hexagonal La2O3 (P-3m1), Al on La's site next to Hf on La's site, charge +1, C1 but nearly Cs symmetry, atom: the defect's Al, with 4 O as neighbours
functional: r2SCAN meta-GGA
on-site force constant (stiffest axis, with all other atoms held): 27.5 eV/Å²
on-site force constant (middle axis, with all other atoms held): 22.8 eV/Å²
on-site force constant (softest axis, with all other atoms held): 19.5 eV/Å²

wurtzite AlN (P63mc), Be on Al's site next to a vacancy of N, charge 0, Cs symmetry, atom: the defect's Be, with 3 N as neighbours
functional: r2SCAN meta-GGA
on-site force constant (stiffest axis, with all other atoms held): 14.4 eV/Å²
on-site force constant (middle axis, with all other atoms held): 13.8 eV/Å²
on-site force constant (softest axis, with all other atoms held): 7.97 eV/Å²

cubic Sc2O3 (Ia-3), Mg on Sc's site next to N on O's site, charge 0, C1 symmetry, atom: the defect's Mg, with 5 O as neighbours
functional: r2SCAN meta-GGA
on-site force constant (stiffest axis, with all other atoms held): 12.4 eV/Å²
on-site force constant (middle axis, with all other atoms held): 10.1 eV/Å²
on-site force constant (softest axis, with all other atoms held): 7.97 eV/Å²

Ge, nearest-neighbor Si_Ge–F_i pair, at the measured lattice, charge +1, C1 symmetry, atom: the defect's F, with 1 Si and 1 Ge as neighbours
functional: r2SCAN meta-GGA
on-site force constant (stiffest axis, with all other atoms held): 20.7 eV/Å²
on-site force constant (middle axis, with all other atoms held): 1.55 eV/Å²
on-site force constant (softest axis, with all other atoms held): 0.66 eV/Å²

molybdenite (MoS2) (P6_3/mmc), nearest-neighbor F_S–O_S pair, 2H polytype, at the measured lattice, charge -1, Cs symmetry, atom: the defect's O, with 3 Mo as neighbours
functional: r2SCAN meta-GGA
on-site force constant (stiffest axis, with all other atoms held): 13.9 eV/Å²
on-site force constant (middle axis, with all other atoms held): 13.6 eV/Å²
on-site force constant (softest axis, with all other atoms held): 13.1 eV/Å²

Ga1 P1, nearest-neighbor Cd_Ga–Si_Ga pair, charge 0, Cs symmetry, atom: the defect's Si, with 4 P as neighbours
functional: r2SCAN meta-GGA
on-site force constant (stiffest axis, with all other atoms held): 15.5 eV/Å²
on-site force constant (middle axis, with all other atoms held): 14.1 eV/Å²
on-site force constant (softest axis, with all other atoms held): 13.5 eV/Å²

cubic BAs (F-43m), nearest-neighbor C_As–V_B pair, charge 0, C3v symmetry, atom: the defect's C, with 3 B as neighbours
functional: r2SCAN meta-GGA
remark: a nearby empty level may soften the modes too much; another spin is lower in r2SCAN
on-site force constant (stiffest axis, with all other atoms held): 23.5 eV/Å²
on-site force constant (middle axis, with all other atoms held): 23.3 eV/Å²
on-site force constant (softest axis, with all other atoms held): 12.6 eV/Å²

bixbyite Y2O3, nearest-neighbor Al_Y–O_i pair, charge 0, C1 symmetry, atom: the defect's O, with 1 O, 1 Al and 2 Y as neighbours
functional: r2SCAN meta-GGA
on-site force constant (stiffest axis, with all other atoms held): 23.9 eV/Å²
on-site force constant (middle axis, with all other atoms held): 10.9 eV/Å²
on-site force constant (softest axis, with all other atoms held): 3.57 eV/Å²

HfZrO4 (Pc), La on Zr's site next to Si on Hf's site, polar orthorhombic phase, Hf and Zr in alternate (001) planes, charge -1, C1 symmetry, atom: the defect's Si, with 4 O as neighbours
functional: r2SCAN meta-GGA
on-site force constant (stiffest axis, with all other atoms held): 37.0 eV/Å²
on-site force constant (middle axis, with all other atoms held): 34.6 eV/Å²
on-site force constant (softest axis, with all other atoms held): 29.4 eV/Å²

4H-SiC, nearest-neighbor Cl_C–Mg_Si pair, 4H polytype, charge +1, Cs symmetry, atom: the defect's Mg, with 3 C and 1 Cl as neighbours
functional: r2SCAN meta-GGA
remark: the structure may be metastable in r2SCAN
on-site force constant (stiffest axis, with all other atoms held): 19.3 eV/Å²
on-site force constant (middle axis, with all other atoms held): 18.6 eV/Å²
on-site force constant (softest axis, with all other atoms held): 9.98 eV/Å²

As1 Ga1, N_i, charge -1, Cs symmetry, atom: the defect's N, with 1 As and 2 Ga as neighbours
functional: r2SCAN meta-GGA
on-site force constant (stiffest axis, with all other atoms held): 30.7 eV/Å²
on-site force constant (middle axis, with all other atoms held): 17.8 eV/Å²
on-site force constant (softest axis, with all other atoms held): 1.00 eV/Å²

c-BN, nearest-neighbor C_N–O_N pair, charge 0, Cs symmetry, atom: the defect's C, with 4 B as neighbours
functional: r2SCAN meta-GGA
on-site force constant (stiffest axis, with all other atoms held): 49.1 eV/Å²
on-site force constant (middle axis, with all other atoms held): 45.8 eV/Å²
on-site force constant (softest axis, with all other atoms held): 42.2 eV/Å²